| compound | system | theory | remark | result |
|---|---|---|---|---|
| bare monoclinic-phase ZrO2 (-111) substrate | C atom (bonded to 3 H and N; one of 6 alike) of intact adsorbed ZrCp(NMe2)3, coverage 0.75 per nm² | PBEsol ΔSCF on r2SCAN+rVV10 geometries | its lab check passed, but had no case like this | C 1s binding energy (referenced to the vacuum level of the adsorbate-free surface, calibrated to one measured line) 290.55 eV |
| clean Ni(111) | ordered monolayer of the amine C18H39N (R-NH2 → RNH2*, R = octadecyl), 5.5 molecules per nm², 2 per cell | BEEF-vdW on rev-vdW-DF2 geometries | this kind of calculation missed its lab check; such changes were mostly too negative | overlayer-induced change in work function ΔW -3.33 eV |